First-principles data

At the PBE level, ordered NiPdSi1.5Ge0.5 in Pm shows a mean distance d_avg of the 10 nearest atoms from the Ni site of 2.612 Å.